Mg2ScRuO6 [P-1] by r2SCAN meta-GGA => calculated min. direct gap 1.30 eV
CuNI [C2/m] by r2SCAN meta-GGA => E_form -0.12 eV atom⁻¹
Zr4PtSi4 [C2/m] by r2SCAN meta-GGA => calculated density 7.12 g/cm^3, E_hull (compound itself excluded from the hull) 31 meV atom⁻¹, cohesion energy 6.27 eV atom⁻¹, density of states at the Fermi level 0.36 per eV per atom
CsRbPt [F-43m] by r²SCAN+rVV10 => E_form -0.01 eV atom⁻¹